Simulation summary

With HSE, we obtain for hexagonal perovskite barium nickelate a calculated widest gap near the Fermi level of 3.330 eV and a calculated gap between filled and empty levels of 3.330 eV.